Computed values

tetragonal Ti₃Rh₂Pt [P4/mmm], on the lattice of Sc3Rh2Pt
functional: r2SCAN
out-of-plane (c-axis) ρλ product: 7.862 10⁻¹⁶ Ω m²

CuInAu2Sn2 [R3m], on the lattice of AgInAu2Sn2
functional: r2SCAN
out-of-plane (c-axis) ρλ product: 14.06 10⁻¹⁶ Ω m²

tetragonal TiAl₄ [I4/m]
functional: r2SCAN
out-of-plane (c-axis) ρλ product: 20.45 10⁻¹⁶ Ω m²

tetragonal Rh₂PtIn [I4/mmm]
functional: r2SCAN
out-of-plane (c-axis) ρλ product: 12.38 10⁻¹⁶ Ω m²

trigonal Ga₂NAs [P3m1], +1% biaxial strain in the (0001) plane, other dimensions held
functional: PBEsol
out-of-plane (c-axis) ρλ product: 83.21 10⁻¹⁶ Ω m²
elastic strain energy: 2.237 meV atom⁻¹
avg. in-plane stress (+ = tension): 2.120 GPa

tetragonal WPd₄ [I4/m], on the lattice of WNi4
functional: PBEsol
out-of-plane (c-axis) ρλ product: 9.069 10⁻¹⁶ Ω m²

tetragonal LaGa₂Ge₂ [I4/mmm]
functional: r2SCAN
out-of-plane (c-axis) ρλ product: 38.98 10⁻¹⁶ Ω m²

Ba2NiZnAs2 [P-6m2]
functional: PBEsol
remark: doubtful: two programs disagree under PBEsol
out-of-plane (c-axis) ρλ product: 47.00 10⁻¹⁶ Ω m²

tetragonal CaPtLi₂ [P4/mmm], on the lattice of CaPtAu2
functional: PBEsol
out-of-plane (c-axis) ρλ product: 9.347 10⁻¹⁶ Ω m²

VTaSi [P4/nmm], on the lattice of HfTaSi
functional: PBEsol
out-of-plane (c-axis) ρλ product: 20.09 10⁻¹⁶ Ω m²

tetragonal BaRhSnGe₂ [I4mm], on the lattice of BaNiSnGe2
functional: r2SCAN
out-of-plane (c-axis) ρλ product: 16.97 10⁻¹⁶ Ω m²

tetragonal ordered Ba₀.₅Ca₀.₅Si₂ [I4̄m2]
functional: r2SCAN
out-of-plane (c-axis) ρλ product: 39.82 10⁻¹⁶ Ω m²

tetragonal Zr₃Au₂Cd [P4/mmm]
functional: r2SCAN
out-of-plane (c-axis) ρλ product: 13.07 10⁻¹⁶ Ω m²

tetragonal Zn₂GaAl₂ [I4/mmm]
functional: PBEsol
out-of-plane (c-axis) ρλ product: 15.49 10⁻¹⁶ Ω m²

trigonal Zr₂HfC₂N [P3̄m1]
functional: r2SCAN
out-of-plane (c-axis) ρλ product: 23.61 10⁻¹⁶ Ω m²

tetragonal Ti₃MoSi₂ [P4/mmm]
functional: PBEsol
out-of-plane (c-axis) ρλ product: 15.23 10⁻¹⁶ Ω m²